Simulation summary

The reaction Cl(surface) + 1/2 F2(g) → F(surface) + 1/2 Cl2(g) on Si(111):Cl (one Cl per top Si atom) after 5.2 nm⁻² of the Cl is displaced by F (1.15 nm² cell) was studied in r²SCAN+rVV10 (remark: this method missed its lab check on metals), where its mean reaction energy (from zero up to this coverage) equals -2.03 eV.
The reaction O(surface) + F2(g) → 2 F(surface) + 1/2 O2(g) on rearranged configuration of clean monoclinic HfO$_2$(001) after F-for-O substitution (0.9 O nm⁻², 2 F per O) (1.05 nm² cell) was studied in HSE06//r²SCAN+rVV10 (remark: not checked against measurements; a rebuilt layer, which a real surface needn't reach), where its mean reaction energy (from zero up to this coverage) equals -5.97 eV.
Within HSE06//r²SCAN+rVV10, the reaction OH(surface) + 1/2 Br2(g) → Br(surface) + 1/2 O2(g) + 1/2 H2(g) on hydroxylated β-Ga2O3(010), with 5.8 terminal OH and 5.8 bridging OH per nm², after replacing 5.8 OH per nm² by Br (1.37 nm² cell) (remark: not checked against measurements) is found to have a mean reaction energy (from zero up to this coverage) of 1.65 eV.
Within r²SCAN+rVV10, the reaction 1/2 N2(g) → N(surface) on initially bare Cu(111), after adsorbing 18.2 N per nm² (0.66 nm² cell) (remark: this method missed its lab check; a rebuilt layer, which a real surface needn't reach) is found to have a mean reaction energy (from zero up to this coverage) of 1.06 eV and a mean reaction energy (from 13.7 per nm² up to this coverage) of 1.35 eV.